4H-SiC, Ag_Si defect, 4H polytype, hexagonal (h) Si site, charge -1, 2 unpaired electrons, no free-carrier scattering, averaged over directions; PBEsol (partly with r2SCAN force constants) + T-matrix and Boltzmann transport (remark: the same calculation in r2SCAN missed its lab check on dopants that give free carriers; the defect's scattering is probably a little low; leaves out scattering by the defect's spin or reorientation; may not be converged in the phonon mesh; rough, as it's largely extrapolated to long waves; rough, as its electronic state depends on the k-points; the force constants are rough; sensitive to a small gap between the defect's levels); lattice thermal conductivity at room temperature for a defect concentration of 1 × 10²¹ cm⁻³: 35.9 W/m-K
GaInZnO4 [R3m], Ir_Zn defect, ordered model, charge +3, no free-carrier scattering, 1e20 defects/cm³, averaged over directions; HSE06 (partly with r2SCAN force constants) + T-matrix and Boltzmann transport (remark: the same calculation in r2SCAN missed its lab check on dopants that give free carriers; the defect's scattering is probably a little low; the real, disordered material conducts heat much less well); lattice contribution to thermal conductivity at room temperature including boundary scattering with Lb = 20 nm: 4.34 W/m-K; lattice contribution to thermal conductivity at room temperature including boundary scattering with Lb = 100 nm: 6.75 W/m-K; lattice contribution to thermal conductivity at room temperature including boundary scattering with Lb = 1000 nm: 10.9 W/m-K
alpha-Ga2O3 [R-3c], N on O's site, charge +5, N relaxed off the site, like an interstitial beside a vacancy, no free-carrier scattering, 1e20 defects/cm³, averaged over directions; PBEsol (partly with r2SCAN force constants) + T-matrix and Boltzmann transport (remark: the same calculation in r2SCAN missed its lab check on dopants that give free carriers); κL (300 K, defect mass perturbation only): 15.2 W/m-K